Computed values

At the GGA-PBEsol level, substitutional N next to a F interstitial defect in germanium-I (charge 0, at the measured lattice, C1 point symmetry with approximate Cs) (remark: the structure may be metastable in r2SCAN) shows a mean distance from N to 3 Ge neighbours (for the defect's N, 64-site cell, one k-point) of 1.949 Å and a bond length F-Ge (at the defect, 64-site cell, one k-point) of 1.805 Å.